DFT results

| Formula | Symmetry | System | experimental value | Functional | Remark | Surface energy [J/m²] |
|---|---|---|---|---|---|---|
| Ni2 Pt1(010) slab | #11 | 4.0 Å film | - | DFT (PBEsol) | - | 2.85 |
| C2 K2 Pt1(11-20) slab | #164 | 10.2 Å film | - | DFT (LDA) | doubtful: it includes the strain energy of another functional's geometry | 0.41 |
| Bi1 Br1 Cd1 O2(010) slab | #11 | 8.4 Å film | - | r²SCAN+D4 | doubtful: it includes the strain energy of another functional's geometry | 0.60 |
| Al1 Sc2 Zn1(110) slab | #225 | 9.4 Å film | - | DFT (LDA) | doubtful: it includes the strain energy of another functional's geometry | 1.57 |
| Au3 Cu1 In2(110) slab | #99 | 5.0 Å film | - | r²SCAN+D4 | doubtful: it includes the strain energy of another functional's geometry | 0.68 |
| delafossite LaCuO2(10-10) slab | #166 | 7.8 Å film | - | DFT (PBE) | - | 1.48 |
| MnP-type NiGe(010) slab | - | 5.2 Å film | - | DFT (r2SCAN) | doubtful: it includes the strain energy of another functional's geometry | 1.52 |
| Ru | Fm-3m | (111) surface, 4.3 Å film | - | DFT (PBE) | doubtful: it includes the strain energy of another functional's geometry | 2.27 |
| Hf1 N4 Zr3(11-20) slab | #187 | 4.7 Å film | - | PET-OMAD-S (machine-learned potential) | - | 2.55 |
| trirutile CoSb2O6(100) slab | - | 4.7 Å film | - | SevenNet-l3i5 (machine-learned potential) | - | 1.01 |
| Ag1 Cu1 La1(11-20) slab | #187 | 6.9 Å film | - | MACE-MPA-0 (machine-learned potential) | - | 0.87 |
| beta-SnF2(001) slab | #19 | 12.4 Å film | - | PET-MAD-S 1.6 (machine-learned potential) | doubtful: the cells may differ in a second way, such as a distortion that only some of them made, so their differences needn't come from the stated change | 0.12 |
| Cs2 Ge1 I6(111) slab | #225 | 19.6 Å film | - | DFT (PBE) | doubtful: it includes the strain energy of another functional's geometry | 0.03 |
| Al4 N5 Y1(100) slab | #12 | 17.4 Å film | - | DFT (LDA) | doubtful: it includes the strain energy of another functional's geometry | 2.90 |
| corundum-type Ga2O3(0001) slab | - | 13.5 Å film | - | DFT (PBEsol) | - | 1.10 |
| Al1 As2 Ga2 Sb1(100) slab | #31 | 6.2 Å film | - | DFT (PBEsol) | - | 0.70 |
| YAuGe | P63mc | (11-20) surface, 4.5 Å film | - | DFT (r2SCAN) | doubtful: it includes the strain energy of another functional's geometry | 1.29 |
| Hf1 N3 Zr2(001) slab | #71 | 9.6 Å film | - | DFT (PBE) | doubtful: it includes the strain energy of another functional's geometry | 2.47 |
| La1 Mn1 Si2(001) slab | #63 | 4.0 Å film | - | PET-OMat-S (machine-learned potential) | - | 1.30 |
| pyrite-type CuSe2(001) slab | - | 12.0 Å film | - | DFT (PBE) | doubtful: it includes the strain energy of another functional's geometry | 0.12 |
| Ba1 F2 I2 Sr1(010) slab | #11 | 6.8 Å film | - | DFT (PBE) | doubtful: it includes the strain energy of another functional's geometry | 0.30 |
| CsNbF6 | R-3 | (11-20) surface, 4.0 Å film | - | PET-MAD-S 1.6 (machine-learned potential) | - | 0.15 |
| rhombohedral YOF(0001) slab | - | 6.3 Å film | - | revPBE | doubtful: it includes the strain energy of another functional's geometry | 0.72 |
| TiO2-II | Pbcn | (100) surface, 9.1 Å film | TiO2 (rutile, P42/mnm): mean surface energy = 2.2 J/m² (surface enthalpy) | DFT (r2SCAN) | doubtful: it includes the strain energy of another functional's geometry | 1.54 |
| ZrSnS4 | Imma | (110) surface, 10.2 Å film | - | DFT (PBE) | - | 0.30 |
| InGaP2 | P3m1 | (11-20) surface, 4.0 Å film | - | DFT (PBE) | - | 0.44 |
| wurtzite ZnSe | P63mc | (10-10) surface, 13.8 Å film | ZnSe (F-43m): surface energy = 0.6 J/m² ((110) face, fracture energy, fracture experiments) | PBE+U | doubtful: it includes the strain energy of another functional's geometry | 0.31 |
| Cs2BrI | P4/mmm | (110) surface, 9.3 Å film | - | MACE-MPA-0 (machine-learned potential) | - | 0.15 |
| TaVN2 | Imm2 | (100) surface, 4.3 Å film | - | DFT (PBE) | - | 3.08 |
| C3 Hf2 Ta1(100) slab | #12 | 6.8 Å film | - | DFT (PBE) | doubtful: it includes the strain energy of another functional's geometry | 1.70 |
| Os2 Si2 Th1(100) slab | #139 | 6.3 Å film | - | DFT (PBEsol) | - | 2.56 |
| InGaNAs | P3m1 | (11-20) surface, 3.8 Å film | - | DFT (LDA) | doubtful: it includes the strain energy of another functional's geometry | 0.55 |